crystal & space group & system & theory & remark & result \\
\hline
V$_{2}$NbC$_{2}$ & R$\bar{3}$m & - & vdW-DF2 & doubtful: it includes the strain energy of another functional's geometry & formation energy -0.44 eV per atom \\
Nb$_{2}$NiS$_{6}$ & C2/m & 2D slab, N = 2 layers & HISS & doubtful & calculated E$_{g}$^dir 0.870 eV \\
A15 AuTa$_{3}$ & - & - & SG4 & - & density of states within about 0.4 eV of the Fermi energy 1.117 states/eV per atom \\
Al$_{8}$P$_{3}$As$_{4}$Sb & Pm & - & HSE & - & calculated largest eigenvalue gap in the neighborhood of the Fermi level 1.566 eV; calculated HOMO-LUMO energy gap ΔE$_{HL}$ 1.566 eV \\
lutetium sesquitelluride & R$\bar{3}$ & (11$\bar{2}$0) facet, 14.6 Å thick film & PET-OMAD-S (machine-learned potential) & - & surface energy per unit area 0.46 J m-2 \\
MnInScSe$_{3}$ & Cmcm & (1 1 0) facet, 7.4 Å thick film & HISS & not the ground state & net magnetic moment μ 0.83 Bohr magnetons per atom \\
ZrScSe$_{3}$ & P$\bar{6}$c2 & - & GGA-PBEsol & - & atomic volume 23.2 Å^3/atom \\
In$_{6}$Mg$_{5}$Sr & - & (010) slab, ~7 Å thick ({110} of the parent tetragonal lattice) & GGA-PBEsol & - & electron work function 3.86 eV \\
GeSiN$_{2}$O & Cc & - & HSE & - & formation energy -1.23 eV per atom \\
ZnCd$_{6}$MgSe$_{8}$ & I$\bar{4}$m2 & neutral vacancy on the cadmium sublattice, cell size N$_{atoms}$ = 32 & DFT-LDA & - & calculated largest eigenvalue gap in the neighborhood of the Fermi level 0.679 eV; calculated HOMO-LUMO energy gap ΔE$_{HL}$ 0.000 eV \\
AlBN$_{2}$ & Pc & (0 1 0) facet, 16.9 Å thick film & GGA-PBEsol & - & electron affinity χ 2.34 eV \\
Co3Al2Si & P4/mmm & (110) surface, 7.9 Å film & r²SCAN & - & ⟨d$_{NN}$⟩ 2.359 Å; film thickness t from the outermost nuclear positions 6.126 Å; minimum interatomic distance 2.246 Å \\